Simulation summary

Task: estimate the ωB97X-D3(BJ) result for the product complex of the gas-phase ligand exchange Ir(hfac)(CO)2 + AlCl3 → IrCl(CO)2 + Al(hfac)Cl2 (singlet; hfac: hexafluoroacetylacetonate).
Answer: Ir-O bond length (bond that breaks during the reaction) 4.70 angstrom, Ir–O Mayer BO (bond cleaved in the reaction) 0.00, Al-Cl bond length (bond that breaks during the reaction) 2.32 angstrom, Al–Cl Mayer BO (bond cleaved in the reaction) 0.67, d(Ir–Cl) for the bond formed by the reaction 2.37 angstrom and Ir-Cl Mayer bond order (bond formed by the reaction) 0.51